amorphous InGaZnO_x (In/Ga/Zn molar ratio 5/1/3), Zn atom (bonded to 4 O; 3.35 Å from the defect) at an O vacancy with one H 3.0 Å away (charge -1; as H on metal; the missing O was bonded to 1 Ga and 2 Zn; the metals nearest to the vacant site are Ga at 1.6 Å, Zn at 1.7 Å, Zn at 2.0 Å, Zn at 3.0 Å and Zn at 3.2 Å) | r²SCAN (remark: not checked against measurements; a learned potential made the glass; it may ionize in a larger cell; metals trap two of the electrons, and in HSE06 such forms are almost never as stable as charge +1; without the cell's charged background, about 0.2 eV higher per unit of positive charge; with the core hole its sign may differ) | initial-state Zn 1s binding-energy shift (relative to its element's mean in the defect-free film) 0.22 eV | initial-state Zn 1s binding-energy shift (relative to the same atom without the defect) 0.04 eV